vdW-DF3-opt1 run on ZrSnTi2Te8 [C2/m] finished: average DOS within approximately ±0.4 eV of the Fermi level = 0.523 states/eV per atom